DFT results

crystal, case, functional, remark, shortest Ru–Ru bond length [Å], maximum bond distance r_max(Ru–Ru) [Å], interatomic distance of the Ru-F bond (substrate to adsorbate) [Å]
clean Ru(0001), "surface Ru atom (bonded to 9 Ru, and to F of the adsorbate; level with the adsorbate-free surface's top heavy atom; one of 2 alike) beside intact adsorbed SF4, adsorbate coverage of 0.99 per nm²", r²SCAN+rVV10, "at best metastable, as a reacted form is lower", 2.57, 2.72, 2.18